{"formula": "magnesium orthogermanate (Mg2GeO4)", "sg": "Imma", "case": "substitutional Nb on the Ge site (NbGe), 1 in every 4 substituted", "xc": "r2SCAN+SOC", "M_tot per cell [Bohr magnetons]": 0.994, "largest atomic spin magnetic moment [Bohr magnetons]": 0.747, "largest absolute orbital contribution to an atom's magnetic moment [Bohr magnetons]": 0.020}
{"formula": "H1 In1 S1", "sg": "P-1", "case": "substitutional Sb on the S site (SbS), 1 in every 8 substituted", "xc": "r2SCAN+D3(BJ)", "M_tot per cell [Bohr magnetons]": 1, "largest atomic spin magnetic moment [Bohr magnetons]": 0.235}
{"formula": "ordered HfSn0.5Ge0.5O4", "sg": "C2/m", "case": "neutral vacancy on the Hf sublattice (VHf), 36-site supercell", "xc": "BLYP", "M_tot per cell [Bohr magnetons]": 4, "largest atomic spin magnetic moment [Bohr magnetons]": 0.681}
{"formula": "strontium tungstate (SrWO4)", "sg": "C2/c", "case": "substitutional Ti on the W site (TiW), 1 in every 4 substituted", "xc": "r²SCAN", "M_tot per cell [Bohr magnetons]": 2, "largest atomic spin magnetic moment [Bohr magnetons]": 0.697}
{"formula": "ordered PbS0.4Se0.6", "sg": "C2/m", "case": "substitutional In on the Pb site (InPb) (next to 6 Se), 1 in every 15 substituted", "xc": "MVS", "remark": "doubtful: the moment doesn't fit the electron count, so bands are partly filled on this k-mesh", "M_tot per cell [Bohr magnetons]": 0.820, "largest atomic spin magnetic moment [Bohr magnetons]": 0.265}
{"formula": "Al4 As1 Ga2 Sb5", "sg": "Pmm2", "case": "substitutional Ge on the Ga site (GeGa), 1 in every 8 substituted", "xc": "r²SCAN", "remark": "doubtful", "M_tot per cell [Bohr magnetons]": 0.250, "largest atomic spin magnetic moment [Bohr magnetons]": 0.032}
{"formula": "potassium chromium disulfide (KCrS2)", "sg": "R3m", "case": "substitutional Pb on the Cr site (PbCr), 1 in every 7 substituted", "xc": "AM05", "M_tot per cell [Bohr magnetons]": 17, "largest atomic spin magnetic moment [Bohr magnetons]": 2.902}
{"formula": "K2NaTlI4", "sg": "P2/m", "case": "Se substituting for I (next to 3 K, 2 Na and 1 Tl), 1 in 16", "xc": "PBEsol", "M_tot per cell [Bohr magnetons]": 1, "largest atomic spin magnetic moment [Bohr magnetons]": 0.309}
{"formula": "KRhTe2 (potassium rhodium telluride)", "sg": "R3m", "case": "substitutional Mn on the Rh site (MnRh), 1 in every 7 substituted", "xc": "PBEsol", "M_tot per cell [Bohr magnetons]": 4, "largest atomic spin magnetic moment [Bohr magnetons]": 3.726}
{"formula": "VTiTaO6 (vanadium titanium tantalum oxide)", "sg": "P42nm", "case": "neutral O self-interstitial (O_i), 36-site supercell", "xc": "r2SCAN+D3(BJ)", "M_tot per cell [Bohr magnetons]": 6, "largest atomic spin magnetic moment [Bohr magnetons]": 1.205}
{"formula": "TlMnAlF6 (thallium manganese aluminum fluoride)", "sg": "P312", "case": "substitutional Cl on the F site (ClF), 1 in every 18 substituted", "xc": "r²SCAN", "M_tot per cell [Bohr magnetons]": 15, "largest atomic spin magnetic moment [Bohr magnetons]": 4.425}
{"formula": "hcp Ag", "sg": "P63/mmc", "case": "Mn substituting for Ag, 1 in 36", "xc": "GAM", "remark": "doubtful", "M_tot per cell [Bohr magnetons]": 4.659}
{"formula": "CaY2ZrO6 (calcium yttrium zirconium oxide)", "sg": "R3", "case": "substitutional Cd on the Y site (CdY) (site 2 of 2), 1 in every 8 substituted", "xc": "PBEsol", "M_tot per cell [Bohr magnetons]": 0.998, "largest atomic spin magnetic moment [Bohr magnetons]": 0.140}
{"formula": "C1 Ge2 Sn1", "sg": "P-6m2", "case": "neutral C self-interstitial (C_i), 32-site supercell", "xc": "PBEsol", "remark": "doubtful: the run may have ended in a false, metastable or unconverged electronic or spin state", "M_tot per cell [Bohr magnetons]": 0.497}
{"formula": "SrMg3SnN4 (strontium magnesium tin nitride)", "sg": "Cm", "case": "neutral vacancy on the Mg sublattice (VMg) (site 3 of 3), 27-site supercell", "xc": "PBEsol", "M_tot per cell [Bohr magnetons]": 2, "largest atomic spin magnetic moment [Bohr magnetons]": 0.410}
{"formula": "beta-vanadium(V) oxide", "sg": "P21/m", "case": "substitutional Li on the vanadium site (Li_V) (4-fold site), 1 in every 8 substituted", "xc": "r2SCAN+D3(BJ)", "M_tot per cell [Bohr magnetons]": 4, "largest atomic spin magnetic moment [Bohr magnetons]": 1.258}